First-principles data

When TeS2 (R-3m) (-3% biaxial strain in the (0001) plane) is calculated with rVV10, the average volume per atom is 25 Å³/atom.
When Cu7Ge (Fm-3m) is calculated with HISS+SOC, the average volume per atom is 12 Å³/atom.
We ran BEEF-vdW on ordered Ba0.25Sr0.75NiSi (I4mm) and found that its average volume per atom is 25 Å³/atom.
We ran DFT-PBEsol on Zn4RhCu (I4/mmm) and found that its average volume per atom is 16 Å³/atom.